c-silicon, pair made of the fluorine interstitial and a substitutional sulfur dopant (F_i–S_Si), charge 0, spin 1/2, about Cs symmetry, nucleus: Si with 1 S at 2.31 Å and 3 Si at 2.33 to 2.36 Å, 3.96 Å from the atom with the most spin; r²SCAN on HSE06 geometries (remark: probably depends on the cell's size; sensitive to the k-mesh); ∫(ρ↑ − ρ↓) dV over the atom's Voronoi cell 0.060 electrons
rutile TiO2 (P42/mnm), Hg on Ti's site, charge -1, spin 1/2, about Ci symmetry, nucleus: Hg with 6 O at 2.11 to 2.31 Å, part of the defect and with the most spin; PBEsol on HSE06 geometries (remark: this charge is never the stable one); ∫(ρ↑ − ρ↓) dV over the atom's Voronoi cell 0.216 electrons
B4 zinc oxide, pair made of an indium substitutional on zinc and a silver substitutional on zinc (In_Zn–Ag_Zn), charge +1, spin 1/2, about C1 symmetry, nucleus: Zn with 4 O at 1.95 to 1.99 Å, 3.05 Å from the atom with the most spin; PBEsol on HSE06 geometries; ∫(ρ↑ − ρ↓) dV over the atom's Voronoi cell 0.010 electrons
ordered Hf0.5Zr0.5O2 (Pc), pair made of an yttrium substitutional on hafnium and a tungsten substitutional on hafnium (Y_Hf–W_Hf), polar orthorhombic phase, Hf and Zr in alternate (001) planes, charge 0, spin 1/2, about C1 symmetry, nucleus: Zr with 7 O at 2.03 to 2.27 Å, 3.49 Å from the atom with the most spin; HSE06 hybrid DFT; ∫(ρ↑ − ρ↓) dV over the atom's Voronoi cell 0.003 electrons; l = 0 projected spin population in the atom's PAW sphere 0.001 electrons; d-projected spin magnetization within the atom's PAW sphere 0.002 electrons